First-principles data

r²SCAN ΔSCF on r²SCAN+rVV10 geometries run on a-HfO2 (6.7 OH/nm²), surface O atom (bonded to H and Hf, and to Mo of the adsorbate; 1.9 Å below the adsorbate-free surface's top heavy atom) beside intact adsorbed MoO2Cl2, adsorbed at an areal density of 0.84/nm² (remark: its lab check passed, but had no case like this; one small patch, and a learned potential made the glass) finished: BE(O 1s) relative to E_vac of the surface prior to adsorption (single-line experimental calibration) = 536.34 eV, XPS chemical shift of O 1s from the substrate component = 1.99 eV, initial-state contribution to the substrate-referenced oxygen 1s binding-energy shift = 1.28 eV, final-state term of ΔE_B(O 1s) relative to the substrate peak = 0.71 eV
HSE06 ΔSCF on r²SCAN+rVV10 geometries run on bare, unpassivated (0001) surface of the α polymorph of Al2O3, surface O atom (bonded to 2 Al, and to Si of the adsorbate; 0.3 Å above the adsorbate-free surface's top heavy atom) beside intact adsorbed SiH2(NHtBu)2, adsorbed at an areal density of 0.73/nm² (remark: its lab check passed, but had no case like this; partly dissociated, with a bond stretched by over 18%; a bond of the surface opens) finished: BE(O 1s) relative to E_vac of the surface prior to adsorption (single-line experimental calibration) = 536.62 eV, XPS chemical shift of O 1s from the substrate component = 1.39 eV
HSE06 ΔSCF on r²SCAN+rVV10 geometries run on α-cristobalite SiO2(101) with 4.9 single silanols per nm², O atom (in H3HfO3; bonded to H and Hf; accepting an H bond from O; one of 3 alike) of the adsorbed product of the step O-HfCl(OH)2* + H2O → O-Hf(OH)3* + HCl (earlier: HfCl4 binds at O-H and loses Cl as HCl, then H2O replaces the grafted group's Cl with OH, releasing HCl (twice)), coverage 0.61 per nm² (remark: its lab check passed, but had no case like this; the product may have lower forms) finished: BE(O 1s) relative to E_vac of the surface prior to adsorption (single-line experimental calibration) = 537.71 eV, XPS chemical shift of O 1s from the substrate component = -0.25 eV
PBEsol ΔSCF on r²SCAN+rVV10 geometries run on amorphous InGaZnO4 with 6.9 OH per nm², O atom (in HOZn; bonded to H and Zn, and to Zn of the surface) of the adsorbed product of the step O-ZnEt* + H2O → O-Zn(OH)* + C2H6 (earlier: ZnEt2 binds at O-H and loses Et as C2H6), coverage 0.86 per nm² (remark: its lab check passed, but had no case like this; one small patch, and a learned potential made the glass; the surface is metastable, as it has a lower form; the product may have lower forms) finished: BE(O 1s) relative to E_vac of the surface prior to adsorption (single-line experimental calibration) = 536.73 eV, XPS chemical shift of O 1s from the substrate component = 2.09 eV
PBEsol ΔSCF on r²SCAN+rVV10 geometries run on Si(100)-(2×1) with every dimer capped by one OH and one H, the OH groups aligned on one side of the row, surface O atom (bonded to Si; accepting an H bond from O; 0.1 Å above the adsorbate-free surface's top heavy atom) beside reacted 1,3-dimethylimidazol-2-ylidene (turned into C5H9N2 (with H from the slab, with no bond to the surface)), adsorbed at an areal density of 0.85/nm² (remark: other products may be lower) finished: BE(O 1s) relative to E_vac of the surface prior to adsorption (single-line experimental calibration) = 533.64 eV
r²SCAN ΔSCF on r²SCAN+rVV10 geometries run on Ir(111) with one fcc-bound O atom per four top-layer Ir atoms (2×2 periodicity), O atom (in CHO; bonded to C, and to Ir of the surface) of reacted HCHO (split into CHO (on Ir and O) and H (on Ir)), adsorbed at an areal density of 0.98/nm² (remark: other products may be lower) finished: O 1s binding energy (referenced to the Fermi level, calibrated to one measured line) = 531.44 eV